Computed values

monoclinic HfO2 in P21/c, Sn on Hf's site next to a vacancy of O, charge +1, spin 1/2, on the O site with 3 Hf at a mean 2.08 Å, about C1 symmetry, nucleus: O with 2 Hf at 2.01 to 2.07 Å and 1 Sn at 2.17 Å, 2.17 Å from the atom with the most spin / HSE (remark: this charge is never the stable one) / ¹⁷O A-tensor eigenvalue of smallest magnitude: -40.1 MHz / ¹⁷O HFC principal value Aii (second largest in magnitude): -40.5 MHz / ¹⁷O A-tensor eigenvalue of largest magnitude: -94.5 MHz / core contribution to the ¹⁷O Fermi contact term: 14.8 MHz
4H-SiC in P63mc, vacancy of Si next to interstitial O, 4H polytype, charge +1, spin 1/2, on the hexagonal site of Si, about Cs symmetry, nucleus: O with 3 C at 1.65 to 1.66 Å, part of the defect, 2.6 Å from the atom with the most spin / HSE (remark: a lower, rearranged state exists) / ¹⁷O A-tensor eigenvalue of smallest magnitude: -75.4 MHz / ¹⁷O HFC principal value Aii (second largest in magnitude): -75.4 MHz / ¹⁷O A-tensor eigenvalue of largest magnitude: -86.7 MHz / core contribution to the ¹⁷O Fermi contact term: 1.50 MHz
ZrHfO₄ in Pc, No. 7, O vacancy defect, polar orthorhombic phase, Hf and Zr in alternate (001) planes, charge -1, spin 1/2, on the O site with 2 Hf and 2 Zr at a mean 2.19 Å, about C1 symmetry, nucleus: O with 2 Hf at 2.11 to 2.23 Å and 2 Zr at 2.15 to 2.25 Å, 2.15 Å from the atom with the most spin / HSE / ¹⁷O A-tensor eigenvalue of smallest magnitude: -1.30 MHz / ¹⁷O HFC principal value Aii (second largest in magnitude): -1.45 MHz / ¹⁷O A-tensor eigenvalue of largest magnitude: -8.41 MHz / core contribution to the ¹⁷O Fermi contact term: 0.79 MHz
zincite (ZnO), pair made of N replacing O and F replacing O, charge +1, spin 1/2, about Cs symmetry, nucleus: O with 4 Zn at 1.97 to 1.99 Å, 3.16 Å from the atom with the most spin, mean of 2 alike / HSE / ¹⁷O A-tensor eigenvalue of smallest magnitude: -4.18 MHz / ¹⁷O HFC principal value Aii (second largest in magnitude): -4.24 MHz / ¹⁷O A-tensor eigenvalue of largest magnitude: -29.2 MHz / core contribution to the ¹⁷O Fermi contact term: 7.09 MHz
InGaZnO4 in P2/m, N on O's site next to N on O's site, Ga and Zn ordered in rows, charge +3, spin 1/2, on the O site with 2 Ga and 2 Zn at a mean 1.99 Å and the O site with 1 Ga and 3 In at a mean 2.15 Å, about Cs symmetry, nucleus: O with 1 Zn at 1.94 Å and 3 In at 2.14 to 2.30 Å, 2.76 Å from the atom with the most spin, mean of 2 alike / HSE / ¹⁷O A-tensor eigenvalue of smallest magnitude: 2.58 MHz / ¹⁷O HFC principal value Aii (second largest in magnitude): 3.07 MHz / ¹⁷O A-tensor eigenvalue of largest magnitude: -6.88 MHz / core contribution to the ¹⁷O Fermi contact term: 2.56 MHz
zircon-type HfSiO₄, Si vacancy defect, charge 0, spin 1, about C1 symmetry, nucleus: O with 1 O at 1.21 Å and 2 Hf at 2.39 to 2.64 Å, 1.21 Å from the atom with the most spin / HSE (remark: a lower, rearranged state exists; the state is in doubt) / ¹⁷O A-tensor eigenvalue of smallest magnitude: 38.7 MHz / ¹⁷O HFC principal value Aii (second largest in magnitude): -61.7 MHz / ¹⁷O A-tensor eigenvalue of largest magnitude: -73.7 MHz / core contribution to the ¹⁷O Fermi contact term: 56.8 MHz
monoclinic Ga₂O₃, As replacing O, charge +2, spin 1/2, on the O site with 3 Ga at a mean 1.91 Å, about C1 symmetry, nucleus: O with 3 Ga at 1.84 to 1.98 Å, 2.96 Å from the atom with the most spin / HSE (remark: this charge is never the stable one) / ¹⁷O A-tensor eigenvalue of smallest magnitude: -29.4 MHz / ¹⁷O HFC principal value Aii (second largest in magnitude): -29.4 MHz / ¹⁷O A-tensor eigenvalue of largest magnitude: -59.3 MHz / core contribution to the ¹⁷O Fermi contact term: 7.80 MHz
α-quartz SiO₂ in P3₂21, No. 154, pair made of C replacing O and C replacing O, charge -1, spin 1/2, about C1 symmetry, nucleus: O with 2 Si at 1.60 to 1.64 Å, 2.86 Å from the atom with the most spin / HSE / ¹⁷O A-tensor eigenvalue of smallest magnitude: -9.10 MHz / ¹⁷O HFC principal value Aii (second largest in magnitude): -9.24 MHz / ¹⁷O A-tensor eigenvalue of largest magnitude: -14.4 MHz / core contribution to the ¹⁷O Fermi contact term: 1.08 MHz
rutile TiO₂ in P4₂/mnm, No. 136, pair made of a Ti vacancy defect and an O vacancy defect, charge -1, spin 1/2, about C1 symmetry, nucleus: O with 3 Ti at 1.93 to 2.00 Å, 2.65 Å from the atom with the most spin / HSE (remark: this charge is never the stable one) / ¹⁷O A-tensor eigenvalue of smallest magnitude: -1.18 MHz / ¹⁷O HFC principal value Aii (second largest in magnitude): -1.52 MHz / ¹⁷O A-tensor eigenvalue of largest magnitude: -11.8 MHz / core contribution to the ¹⁷O Fermi contact term: 2.72 MHz
alpha-Al2O3 in R-3c, interstitial O, charge +2, spin 1, about C1 symmetry, nucleus: O with 4 Al at 1.91 to 2.18 Å and 1 O at 2.11 Å, 2.11 Å from the atom with the most spin / HSE (remark: a lower, rearranged state exists; the ground state is unsure) / ¹⁷O A-tensor eigenvalue of smallest magnitude: 25.2 MHz / ¹⁷O HFC principal value Aii (second largest in magnitude): 25.5 MHz / ¹⁷O A-tensor eigenvalue of largest magnitude: -129 MHz / core contribution to the ¹⁷O Fermi contact term: 43.3 MHz
monoclinic ZrO₂, pair made of a H interstitial defect and a F interstitial defect, charge +1, spin 1/2, about C1 symmetry, nucleus: O with 1 F at 2.14 Å, 3 Zr at 2.19 to 2.23 Å and 1 O at 2.25 Å, with the most spin / HSE / ¹⁷O A-tensor eigenvalue of smallest magnitude: 52.6 MHz / ¹⁷O HFC principal value Aii (second largest in magnitude): 53.0 MHz / ¹⁷O A-tensor eigenvalue of largest magnitude: -295 MHz / core contribution to the ¹⁷O Fermi contact term: 100 MHz
hexagonal GeO₂, Ge vacancy defect, charge -1, spin 1/2, about C1 symmetry, nucleus: O with 2 Ge at 1.74 to 1.75 Å, 2.87 Å from the atom with the most spin / HSE (remark: this charge is never the stable one) / ¹⁷O A-tensor eigenvalue of smallest magnitude: -7.96 MHz / ¹⁷O HFC principal value Aii (second largest in magnitude): -8.00 MHz / ¹⁷O A-tensor eigenvalue of largest magnitude: -16.8 MHz / core contribution to the ¹⁷O Fermi contact term: 1.98 MHz
bixbyite Y₂O₃, O self-interstitial, charge +1, spin 1/2, about C1 symmetry, nucleus: O with 4 Y at 2.26 to 2.37 Å, 3.75 Å from the atom with the most spin / HSE / ¹⁷O A-tensor eigenvalue of smallest magnitude: 0.34 MHz / ¹⁷O HFC principal value Aii (second largest in magnitude): 0.40 MHz / ¹⁷O A-tensor eigenvalue of largest magnitude: -7.17 MHz / core contribution to the ¹⁷O Fermi contact term: 1.99 MHz
diamond cubic Si, pair made of an O interstitial defect and a vacancy, charge -1, spin 1/2, about C2v symmetry, nucleus: O with 2 Si at 1.68 Å, part of the defect, 3.05 Å from the atom with the most spin / HSE / ¹⁷O A-tensor eigenvalue of smallest magnitude: 5.96 MHz / ¹⁷O HFC principal value Aii (second largest in magnitude): 9.35 MHz / ¹⁷O A-tensor eigenvalue of largest magnitude: 11.0 MHz / core contribution to the ¹⁷O Fermi contact term: 2.01 MHz